Computed values

Within WC, MnAs2O6 [P-31m] (spins parallel) is found to have a magnetic moment per atom of 0.56 Bohr magnetons per atom.

Within LAK, hexagonal Au3 Ni8 Pd1 [P-6m2, No. 187] is found to have a magnetic moment per atom of 0.57 Bohr magnetons per atom.

tetragonal Cd5 Fe1 Y1 [P4/mmm, No. 123] ((110) in-plane biaxial strain of -0.8%) was studied in PBEsol (remark: not the ground state), where its magnetic moment per atom equals 0.00 Bohr magnetons per atom.

KSmSe2 [R-3m] was studied in LDA, where its magnetic moment per atom equals 1.25 Bohr magnetons per atom.

NpCuSbO [P4/nmm] was studied in r2SCAN+SOC, where its magnetic moment per atom equals 0.79 Bohr magnetons per atom.

Within r2SCAN, MnPt2Ni8 [C2/m] is found to have a magnetic moment per atom of 0.93 Bohr magnetons per atom.

MgVO2 [C2/m] was studied in HSE06, where its magnetic moment per atom equals 0.00 Bohr magnetons per atom.

Within r2SCAN, hexagonal Ga2 Gd1 [P6/mmm, No. 191] is found to have a magnetic moment per atom of 2.42 Bohr magnetons per atom.

tetragonal Fe3 Ge1 O4 [I-42m, No. 121] (P = 6 GPa) was studied in OFR2 (remark: not the ground state), where its magnetic moment per atom equals 1.50 Bohr magnetons per atom.

orthorhombic Cr1 Cu1 O3 S1 Sr2 [Pmmn, No. 59] (90° spiral spin structure) was studied in HSE06, where its magnetic moment per atom equals 0.00 Bohr magnetons per atom.

tetragonal B1 Fe2 Ni1 [I-4, No. 82] (under uniaxial strain of +0.5% in the [001] direction) was studied in HSE06, where its magnetic moment per atom equals 1.57 Bohr magnetons per atom.

Within WC, hexagonal Co3 Pd1 [P-6m2, No. 187] (lattice parameters set to Co3Ni values) is found to have a magnetic moment per atom of 1.27 Bohr magnetons per atom.

tetragonal Mn2 Pt1 Ti1 [P4/mmm, No. 123] (spin-parallel state) was studied in MS-PBEl, where its magnetic moment per atom equals 1.46 Bohr magnetons per atom.

tetragonal Cl5 Mn1 Tl3 [I4/mcm, No. 140] was studied in r2SCAN+rVV10, where its magnetic moment per atom equals 0.56 Bohr magnetons per atom.

Within mBJ, monoclinic FeNbO4 [P2/c, No. 13] (+2% (001) biaxial strain, out-of-plane dimension fixed) is found to have a magnetic moment per atom of 0.83 Bohr magnetons per atom.

orthorhombic Fe1 Ir2 Mo1 [Pmmm, No. 47] (lattice parameters set to CrFeIr2 values) was studied in PBEsol, where its magnetic moment per atom equals 0.51 Bohr magnetons per atom.

Within r2SCAN, trigonal Co7 Cu2 Ru3 [P3m1, No. 156] is found to have a magnetic moment per atom of 1.01 Bohr magnetons per atom.

cubic Cd1 Mg2 Ni1 [Fm-3m, No. 225] (lattice parameters set to Mg2NiCu values) was studied in r2SCAN, where its magnetic moment per atom equals 0.00 Bohr magnetons per atom.

Co4Cu3Pd [P-6m2] was studied in rSCAN, where its magnetic moment per atom equals 0.93 Bohr magnetons per atom.

tetragonal Ca1 Cr1 Rh2 [P4/mmm, No. 123] (P = 12 GPa) was studied in LDA, where its magnetic moment per atom equals 0.00 Bohr magnetons per atom.

tetragonal Br5 Rb2 V1 [I4mm, No. 107] (under uniaxial strain of -2.4% in the [001] direction) was studied in HSE06, where its magnetic moment per atom equals 0.25 Bohr magnetons per atom.

Within PBEsol+SOC, orthorhombic Al2 Ge1 Mn1 [Cmcm, No. 63] (spins antiparallel between neighbouring (001) planes) is found to have a magnetic moment per atom of 0.00 Bohr magnetons per atom.

Within HSE06, triclinic Fe1 Ni1 Pt2 [P-1, No. 2] is found to have a magnetic moment per atom of 1.34 Bohr magnetons per atom.

Within MS1, FeCuC5N6O [I4mm] (+1.6% biaxial strain in the (110) plane) is found to have a magnetic moment per atom of 0.07 Bohr magnetons per atom.

Within r2SCAN, rhombohedral Ca4 Co3 Ir3 Pb2 [R-3m, No. 166] ((0001) in-plane biaxial strain of +1%) is found to have a magnetic moment per atom of 0.39 Bohr magnetons per atom.

Within SCAN+rVV10, orthorhombic Co2 La2 Mg1 [Cmmm, No. 65] (ferromagnetic order) is found to have a magnetic moment per atom of 0.39 Bohr magnetons per atom.

Within PBEsol+SOC, B20 MnGe (spin-parallel state) is found to have a magnetic moment per atom of 0.94 Bohr magnetons per atom. Measurements on MnGe (B20, P213) find a saturation moment per atom of 0.95 μB (in a saturating field, 5 K, approximate; field-induced technical saturation above about 13 T, helimagnet, magnetization curves).

monoclinic Co3 Fe1 Pt3 [Cm, No. 8] was studied in PBEsol, where its magnetic moment per atom equals 1.28 Bohr magnetons per atom.

orthorhombic Li3 Np1 Se4 [Fmmm, No. 69] was studied in PBEsol, where its magnetic moment per atom equals 0.25 Bohr magnetons per atom.

Within PBEsol, orthorhombic Ag1 Fe2 Sb1 Te4 [Ama2, No. 40] (remark: not the ground state) is found to have a magnetic moment per atom of 0.70 Bohr magnetons per atom.

orthorhombic Co1 Cu3 Pt2 [Pmmm, No. 47] ((001) in-plane biaxial strain of +0.5%) was studied in WC, where its magnetic moment per atom equals 0.40 Bohr magnetons per atom.

MnFeCoNi5 [P4/mmm] was studied in r2SCAN, where its magnetic moment per atom equals 1.45 Bohr magnetons per atom.